Calculated properties

[HSE06 + transition-state theory with r2SCAN prefactors] vacant O site in amorphous In–Ga–Zn oxide (In:Ga:Zn = 3:2:1), mean over samples (remark: a learned potential made the glass; not checked against measurements): common logarithm of the defect's diffusion coefficient in cm² s⁻¹, charge state +2, 100 °C = -19.8
[rev-vdW-DF2 with HSE06 band edges] ZrSiO4 in I41/amd, W on Zr's site, with the pure elements as reservoirs (remark: not checked against measurements): formation energy with the Fermi level at midgap = 6.21 eV, most stable charge state with the Fermi level at midgap = 1 e
[r2SCAN+rVV10] 5-fold site on the ScF3(100) surface, top Sc atom (originally bonded to 5 F) carrying 2 acnac (the surface has 2 F fewer; acnac = 4-iminopent-2-en-2-olate), 1.62 nm² cell (remark: a state may be metastable; includes a rearrangement of the surface): net Bader charge on the Sc atom = 2.24 e, summed ligand Bader charge = -1.25 e, Δz of the Sc atom (positive outward) = 0.10 Å, smallest bond length linking the scandium atom to the surface = 1.98 Å, remaining surface coordination of the Sc atom, ligands excluded = 4
[r²SCAN] a-In–Ga–Zn–O with cation ratio In:Ga:Zn = 1:3:2, O atom (bonded to 1 In and 2 Zn; 3.13 Å from the defect) at interstitial H (charge -1; as H on metal; nearest metals Zn at 1.8 Å, In at 2.0 Å, Zn at 2.0 Å, Ga at 3.1 Å and Zn at 3.6 Å) (remark: not checked against measurements; a learned potential made the glass; usually not the lowest form at this charge; includes a lasting rearrangement of the glass; without the cell's charged background, about 0.2 eV higher per unit of positive charge; with the core hole its sign may differ): O 1s BE shift (initial state only) vs. mean O BE of the defect-free film = -0.80 eV, initial-state O 1s core-level binding energy shift relative to the same atom in the defect-free structure = 0.18 eV
[GGA-PBEsol] low-cristobalite SiO2(101) (single-silanol coverage: 4.9 nm⁻²), band of the bend of OH bonded to Hf (mixed with the torsion of OH bonded to Si; one mode per cell) at the reacting site after the step Hf-O-H* + ZrCl4 → Hf-O-ZrCl3* + HCl (earlier: HfCl4 binds at O-H and loses Cl as HCl, then H2O replaces the grafted group's Cl with OH, releasing HCl (three times)), 1.6 nm² cell (remark: not checked against measurements; the product may have lower forms): per-cell infrared absorption intensity for light polarized normal to the surface = 8.7 km/mol
[r²SCAN] regular Si-Si bond with added OH near the interface of Si4O5N2 on Si(001), 1.0 Å into the Si from interface 1 (remark: one site in one model; one charge is only metastable; a lower structure may be missing; its rebonding leaves an atom further out short of a bond; the defect moves or rebonds away from this site; the same calculation in HSE06 missed its lab check): E(+1/0) − E_V, with E_V of Si = 1.31 eV
[r²SCAN] monoclinic HfO2 in P21/c, C on O's site next to In on Hf's site, charge +3, on the O site with 3 Hf at 2.04 to 2.14 Å (remark: such values missed their lab check): initial-state O 1s core-level binding energy shift relative to the pristine crystal for an atom 2.9 Å from the defect center = 0.21 eV, initial-state O 1s core-level binding energy shift relative to the pristine crystal for an atom 3.2 Å from the defect center = 0.64 eV, initial-state O 1s core-level binding energy shift relative to the pristine crystal for an atom 3.4 Å from the defect center = 0.79 eV, initial-state O 1s core-level binding energy shift relative to the pristine crystal for an atom 3.5 Å from the defect center = 1.17 eV, initial-state O 1s core-level binding energy shift relative to the pristine crystal for an atom 3.7 Å from the defect center = 0.53 eV, initial-state O 1s core-level binding energy shift relative to the pristine crystal for an atom 5.4 Å from the defect center = 0.95 eV
[DD-PBE0 on HSE06 geometries] diamond cubic Si in #227, complex of In at a substitutional site and Co in an interstitial position (In_Si–Co_i), charge 0, spin 1, about C3v symmetry, nucleus: Si with 4 Si at 2.35 to 2.36 Å, 4.52 Å from the atom with the most spin, mean of 3 alike (remark: the isotropic part lacks core polarization): Fermi-contact hyperfine coupling a for silicon-29 = -4.09 MHz, ²⁹Si dipolar hyperfine coupling T (A∥ = a_iso + 2T) = -0.60 MHz
[r²SCAN] CdTe in #216, in shear on (110) along [1-10], other stresses relaxed: lowest phonon frequency on a small supercell's q-grid at shear strain γ = 35% (zone-center acoustic modes omitted, negative for an unstable mode) = 0.62 THz, lowest phonon frequency on a small supercell's q-grid at shear strain γ = 45.5% (zone-center acoustic modes omitted, negative for an unstable mode) = 0.16 THz
[RPBE on rescaled r2SCAN geometries] MoSi2 in #139, one Cl atom captured by the Mo monovacancy, Cl next to 5 Si, including the vacancy's formation, Cl taken from Cl2 gas, removed Mo referred to the pure element (remark: not checked against measurements; vacancy energies converge slowly with the cell's size in this crystal): heat of solution without zero-point correction = 6.30 eV, dissolution energy with r2SCAN zero-point correction = 6.34 eV
[ωB97M-V/C-PCM//B3LYP-D4] conversion of H2O + Si(OH)3(Si(SiH3)3) to Si(OH)4 + SiH(SiH3)3 in water, undissociated molecules at 1 mol/L in pure water, no explicit solvent (remark: checked against only a few measurements): change in Gibbs energy on reaction at 25 °C = -117.2 kJ/mol
[HSE06] 4H-SiC in P63mc, Al on Si's site next to Cl on C's site, 4H polytype, charge -1, spin 1/2, on the hexagonal site of C and the quasi-cubic site of Si, about C1 symmetry, nucleus: C with 4 Si at 1.88 to 1.89 Å, 4.39 Å from the atom with the most spin, mean of 2 alike: carbon-13 contact hyperfine coupling = 24.4 MHz, ¹³C anisotropic hyperfine parameter b (A∥ = a + 2b) = 1.28 MHz, local spin population from Voronoi analysis = 0.015 electrons, s-projected spin magnetization within the atom's PAW sphere = 0.004 electrons, integrated p spin density inside the atomic PAW sphere = 0.006 electrons
[HSE06] a-In–Ga–Zn–O with cation ratio In:Ga:Zn = 2:3:1, O vacancy with one H 2.3 Å away (charge 0; as H on metal; the missing O was bonded to 2 Ga and 1 Zn; the metals nearest to the vacant site are Ga at 1.6 Å, Zn at 2.6 Å, Ga at 2.9 Å, Zn at 3.4 Å and Ga at 3.4 Å) (remark: not checked against measurements; a learned potential made the glass): energy relative to the average of the two neighboring charge states (positive if this form is never stable) = 0.67 eV
[r²SCAN] Ni at the Σ9 (111)/(-1-15)[1-10] asymmetric tilt grain boundary in fcc Cu, 1.0 solute atoms per nm² (remark: this method missed its lab check; a lower structure may exist; the solute's site lies off the boundary plane): lowest segregation energy E_seg,min with respect to the most stable solute site in bulk Cu (negative if bound) = 0.00 eV
[r2SCAN ΔSCF on r2SCAN+rVV10 geometries] hydroxylated wz-ZnO(0001) (5.6 μ-OH nm⁻²), C atom (in C9H21O3Ti; bonded to H, O and 2 C; C-O 1.43 Å, C-C 1.52 Å) of the adsorbed product of the step O-H* + Ti(OiPr)4 → O-Ti(OiPr)3* + iPrOH, coverage 0.92 per nm² (remark: not checked against measurements; the slab has an unscreened polarization field; the product may have lower forms): core-level C 1s binding-energy shift (relative to C bonded to H, O and 2 C in gaseous Ti(OiPr)4) = -2.32 eV, initial-state part of the C 1s shift (relative to C bonded to H, O and 2 C in gaseous Ti(OiPr)4) = -1.13 eV, final-state (screening) part of the C 1s shift (relative to C bonded to H, O and 2 C in gaseous Ti(OiPr)4) = -1.19 eV
[r²SCAN] In-Ga-O in the amorphous phase (In:Ga at. ratio 1:5), Ga atom (bonded to 4 O; 3.73 Å from the defect) at an O vacancy holding two H (charge +2; as one H on metal and a hydroxyl; the missing O was bonded to 1 In and 2 Ga; nearest metals Ga at 1.8 Å, Ga at 1.9 Å, In at 2.5 Å, Ga at 3.2 Å and Ga at 3.6 Å) (remark: such values missed their lab check; a learned potential made the glass): C_Q(⁷¹Ga) = 24.7 MHz, asymmetry parameter η of the electric field gradient tensor = 0.23
[PBEsol ΔSCF on HSE06 geometries] a-Al2O3 on a-In3GaZn2O8, O atom (bonded to 2 Al at 1.70 to 1.72 Å with an angle of 145°; 2.6 Å from the defect's centre; 1.8 Å into the amorphous Al2O3 from the interface) at an O vacancy (charge 0; 0.6 Å into the amorphous In3GaZn2O8 from the interface) in a stack (remark: atoms' shifts narrowly missed their lab check; one small model of the interface): ΔBE(O 1s) vs. the interior mean of defect-free amorphous Al2O3 = -1.07 eV, O 1s initial-state shift with respect to the average binding energy in the interior of the amorphous Al2O3 without the defect = -0.59 eV, final-state relaxation component of the oxygen 1s photoemission shift from the average line inside the amorphous Al2O3 before the defect is introduced = -0.48 eV
[r2SCAN-D4//rev-vdW-DF2] solid MoSn(tBu)2(C5H5)(Me)(CO)3, molecular crystal, space group C2/c, 4 formula units per primitive cell (remark: the same calculation in rev-vdW-DF2 missed its lab check on differences between like compounds): energy of sublimation in the static-lattice approximation = 111.9 kJ/mol, Δ_subH at 298 K (approximated by static Δ_subE − 2RT) = 106.9 kJ/mol, ΔE_disp (D4 part of the static sublimation energy) = 72.2 kJ/mol
[r2SCAN+rVV10] β-Ga2O3 (010) surface without adsorbates, C atom (in C4F5; bonded to 2 F and C, and to Ga of the surface) of reacted hexafluorobutadiene (split into F (on Ga) and C4F5 (on Ga and O)), coverage 0.73 per nm² (remark: the surface is metastable, as it has a lower form; other products may be lower): min. C-F bond distance = 1.36 Å, longest C–F bond length = 1.39 Å, d_C-C = 1.57 Å, bond length between adsorbate C and surface Ga = 2.05 Å, z − z(top heavy atom of the adsorbate-free surface) = 1.5 Å
[r²SCAN] InSb (space group F-43m) doped with 4.5×10²⁰ cm⁻³ Si occupying 3.12% of the In sublattice, periodic array of neutral dopants, at the undoped r2SCAN+rVV10 lattice (remark: not checked against measurements; rough, as the carriers share unlike valleys): average linear lattice strain if the cell were allowed to relax = -0.102 %, relative change in lattice parameter per unit dopant concentration = -2.27 Å^3, calculated band gap change due to dopant-induced lattice strain alone = 0.019 eV
[RPBE on r2SCAN geometries] Hf on W's site in amorphous Ru46W28N26, mean over sites (remark: not checked against measurements; a learned potential made the glass; only 2 sites gave a value): formation energy of the substitutional atom, bulk Hf and W references = -1.80 eV
[rev-vdW-DF2] a-InGaZnO4 surface at a coverage of 6.9 OH/nm², band of the rock of CH3 bonded to Al (the higher in wavenumber of 2 such; 2 modes per cell) at the reacting site after the step O-H* + AlMe3 → O-AlMe2* + CH4, 1.2 nm² cell (remark: not checked against measurements; one small patch, and a learned potential made the glass; the product may have lower forms): per-cell infrared absorption intensity for light polarized normal to the surface = 20 km/mol
[RPBE on r2SCAN geometries] AlF3, aluminum recoil atom, α-AlF3 structure, bonded to 6 F, 176-atom cell at 0 K, kicked along [1 -0.14 -0.86 -0.18], 22° from pointing at a bonded neighbour, on a line that passes 0.5 Å from the F atom 4.1 Å ahead, one trajectory after a recoil of 56.3 eV (remark: not checked against measurements): stored energy of the relaxed damage = 5.60 eV
[r²SCAN] GaAs in #216, Zn_i at the Ga core of the Lomer edge dislocation, Burgers vector 1/2⟨110⟩, line along ⟨110⟩, glide plane (001), core structure: 5/7 ring, one defect per 16.0 Å of line (remark: the crystal between the cell's cores is strongly sheared): Zn nearest-neighbour distance at the dislocation core (q = +2) = 2.50 Å, Loewdin partial charge of the zinc atom at the dislocation core, for overall defect charge +2 = 1.16 e, distance r from the core center, most stable site, charge state +2 = 0.5 Å, excess Voronoi volume of its most stable site in the clean dislocation core, for charge state +2 = 8.5 %